DFT results

BeHg₂PbS₄ (P4̄2m, tetragonal) was studied in HSE06, where its median optical transition energy E_med equals 5.378 eV.
Within PBEsol0, Sn2Ge3STe4 (Cm) is found to have a median optical transition energy E_med of 3.020 eV.
Within r2SCAN, CsSr₂SbO₅ (Immm, orthorhombic) is found to have a median optical transition energy E_med of 9.810 eV.
Within LAK, B₂AsP (P4̄m2, tetragonal) is found to have a median optical transition energy E_med of 6.442 eV and an energy of mixing ΔE_mix (reference states: BP and BAs, both in space group F4̄3m) of 19.99 meV per atom.
Ag₄SiGeS₆ (Cm, monoclinic) was studied in GW (G0W0@HSE06), where its median optical transition energy E_med equals 6.941 eV.
Within r2SCAN, SrCdH₄F₈ (F222, orthorhombic) is found to have a median optical transition energy E_med of 16.20 eV and an energy of mixing ΔE_mix (reference states: SrH₂F₄ and CdH₂F₄, both in space group Fddd) of 2.863 meV per atom.
MgZn₂Se₂Te (Cm, monoclinic) was studied in PBEsol, where its median optical transition energy E_med equals 4.965 eV.
Bi4SiGeO10 (Cm) was studied in GW (G0W0@HSE06), where its median optical transition energy E_med equals 8.688 eV.
Within mBEEF, K substituting for Ag in AgBS2 (R3c) (1 in 6) is found to have a median optical transition energy E_med of 6.595 eV.
Within evGW0@r2SCAN, La₂Bi₂O₄IBr₃ (I4mm, tetragonal) is found to have a median optical transition energy E_med of 7.929 eV.
Within PBEsol, InGa₃Al₂As₂Sb₄ (P1, triclinic) is found to have a median optical transition energy E_med of 3.111 eV and an energy of mixing ΔE_mix (reference states: Ga₂AlAsSb₂ and In₂AlAsSb₂, both in space group Cm) of -0.914 meV per atom.
AgGaP₂Se₅S (P1, triclinic) was studied in HSE06+D3, where its median optical transition energy E_med equals 5.929 eV and its energy of mixing ΔE_mix (reference states: AgGaP₂S₆ and AgGaP₂Se₆, both in space group C2) equals 2.153 meV per atom.